First-principles data

| Compound | Space group | System | experiment | Theory | Remark | Result |
|---|---|---|---|---|---|---|
| 4H-silicon carbide | - | B incorporated on the C sublattice paired with O incorporated on the C sublattice (BC–OC), 4H phase, S = 1/2 center at the C h site and C k site, net charge 0 e, local symmetry close to Cs | - | PBEsol on HSE06 geometries | - | net spin on all the B atoms 0.01 electrons; net spin on all the C atoms 0.23 electrons; net spin on all the O atoms 0.10 electrons; net spin on all the Si atoms 0.67 electrons |
| gas-phase reaction AlI3 → AlI2 + I | - | - | - | ωB97M(2)//PBE0-D3(BJ) | not checked against measurements | bond dissociation enthalpy at 298 K 324.3 kJ/mol |
| trimolybdenum silicide | Pm-3n, #223 | off-center F on the Si site | - | DFT (r2SCAN) | not checked against measurements | formation energy relative to that of F's most stable site (extreme Mo-rich limit, where a native defect costs no energy) 0.00 eV; formation energy relative to that of F's most stable site (extreme Si-rich limit, where a native defect costs no energy) 3.03 eV; formation energy relative to that of F's most stable site (chemical potentials midway between their two extremes) 1.08 eV |
| orthorhombic vanadium pentoxide | Pmmn, #59 | - | formation enthalpy -380 kcal/mol (298 K) | rev-vdW-DF2 | not checked against measurements; has imaginary modes | formation energy -2.39 eV per atom |
| amorphous indium gallium zinc oxide with an atomic ratio of In:Ga:Zn = 10:1:1 | - | O atom (neighbours In at 2.07 Å (which has 5 O), In at 2.14 Å (6 O), In at 2.15 Å (5 O), In at 2.19 Å (6 O)), no defects, quench #1, broadening = 1 eV, energy calibrated to expt. ZnO peak | - | LAK with a full core hole on r2SCAN geometries | such values missed their lab check; a learned potential made the glass | onset of the O K-edge absorption (where the cross-section reaches 0.25 Mb) 531.83 eV; centroid of the O K-edge absorption (over 528 to 548 eV) 538.86 eV; peak energy of the O K-edge absorption (1st of 4 peaks) 533.6 eV; peak energy of the O K-edge absorption (2nd of 4 peaks) 535.7 eV; peak energy of the O K-edge absorption (3rd of 4 peaks) 538.1 eV; peak energy of the O K-edge absorption (4th of 4 peaks) 540.9 eV |
| PH3 on chlorinated monoclinic HfO2(-111) with 2.3 singly coordinated (terminal) and 6.9 bridging Cl per nm² | - | coverage 0.76 × 10¹⁴ cm⁻², molecular state | - | r2SCAN+rVV10 | - | deformation energy of the surface 0.01 eV; deformation energy of the adsorbate 0.00 eV; interaction energy of the deformed adsorbate and surface -0.24 eV; nonlocal dispersion term of the adsorption energy -0.13 eV; zero-point energy change on adsorption 0.03 eV; highest harmonic wavenumber of the adsorbate 2416 cm-1 |
| bare RuAl(110) | - | surface Ru atom (bonded to H, 6 Al and 4 Ru, and to Si of the adsorbate; 0.1 Å above the adsorbate-free surface's top heavy atom; one of 2 alike) beside reacted SiH3 (split into SiH (on Ru) and 2 × H (on Ru)), coverage 1.00 per nm² | - | r2SCAN ΔSCF on r2SCAN+rVV10 geometries | its lab check passed, but had no case like this; its calibration, in a metal, may not carry over; other products may be lower | core-level Ru 3d5/2 binding energy (from the Fermi level, calibrated to one measured line) 279.06 eV |
| decomposition of surface-bound CO to surface-bound carbon and oxygen atoms on nickel/silicon-terminated NiSi(111) | - | - | - | r2SCAN+rVV10//rev-vdW-DF2 | not checked against measurements; the surface itself rearranges | reaction energy (each species adsorbed separately) -1.48 eV |
| non-polar orthorhombic (Pbcn) HfO2 with uncompensated vacancies on 3.12% of the O sites | - | sharing the in-plane lattice of the polar phase's (001) film at 0% biaxial strain, in the orientation where its own energy is lowest, Hf32O62 computational cell | - | r2SCAN+rVV10 | - | volume per cation site 36.62 Å³; mean in-plane stress (positive if tensile) 5.0 GPa |
| CH2C(CH)C(CH2)O* → CH2C(C)C(CH2)O* + H* on Ru(10-11) | - | - | - | harmonic transition-state theory on r2SCAN+rVV10//rev-vdW-DF2 | the same calculation in rev-vdW-DF2 missed its lab check on barriers | log10 of the forward rate constant in s⁻¹ (200 °C) 9.2; log10 of the forward rate constant in s⁻¹ (300 °C) 10.0; log10 of the forward rate constant in s⁻¹ (400 °C) 10.6; log10 of the backward rate constant in s⁻¹ (300 °C, per site at unit coverages) 4.3 |
| the reaction Mo((CH3)3CNH)((CH3)3CN)(NH2)* + H* → Mo((CH3)3CN)(NH2)* + (CH3)3CNH2* on Mo/N-terminated β-Mo2N(001) | - | - | - | harmonic transition-state theory on r2SCAN+rVV10//rev-vdW-DF2 | the same calculation in rev-vdW-DF2 missed its lab check on barriers; the program warned about an electronic state; the saddle is only one stage's, and another may be higher; DFT didn't follow the whole path | log10 of the forward rate constant in s⁻¹ (200 °C, per site at unit coverages) -10.4; log10 of the forward rate constant in s⁻¹ (300 °C, per site at unit coverages) -6.2; log10 of the forward rate constant in s⁻¹ (400 °C, per site at unit coverages) -3.2; log10 of the backward rate constant in s⁻¹ (300 °C, per site at unit coverages) -4.3 |
| bare molybdenum(110) | - | reaction pyrrole → C4H4N* + H* (by C-H scission), cell footprint 1.12 nm² | - | rev-vdW-DF2//r2SCAN+rVV10 | r2SCAN+rVV10 missed its lab check on barriers | activation barrier (from the adsorbed state) 0.84 eV; transition-state energy (relative to the separated reactants) -1.42 eV |
| Ti(CH3NCH2)(N(CH3)2) on the Al-terminated Al3Ti(110) surface | - | - | - | RPBE//rev-vdW-DF2 | the same calculation in rev-vdW-DF2 missed its lab check; the program warned about an electronic state | formation energy (against Ti(s), CH4(g), NH3(g) and H2(g)) 3.59 eV |
| amorphous indium gallium zinc oxide with an atomic ratio of In:Ga:Zn = 5:1:6 | - | Zn atom (bonded to 4 O at 1.93 to 2.01 Å) (the lower in coupling of 2 such), non-defective cell, melt-quench realization 1 | - | DFT (r2SCAN) | such values missed their lab check; a learned potential made the glass | quadrupole coupling C_Q of ⁶⁷Zn -11.0 MHz; field-gradient asymmetry η 0.66 |
| 5-layer stack of BN in Ab Bc Cb Ba Ab stacking | - | anion positions in capital letters, lowest atomic plane first | - | r2SCAN+rVV10 | not checked against measurements | conduction band minimum relative to the vacuum above (at M) -1.188 eV; share of the conduction band minimum on layer 1 from the bottom 3 %; share of the conduction band minimum on layer 2 from the bottom 12 %; share of the conduction band minimum on layer 3 from the bottom 28 %; share of the conduction band minimum on layer 4 from the bottom 38 %; share of the conduction band minimum on layer 5 from the bottom 20 % |
| B2 ScAl | - | crystal structure from r2SCAN | - | PBEsol + Boltzmann transport with a constant mean free path | the same calculation in r2SCAN missed its lab check | apparent carrier density from the size of the mean Hall coefficient at 295 K 7.03 ×10²² cm⁻³; Hall mobility at 295 K per nm of mean free path 0.450 cm²/(V s) |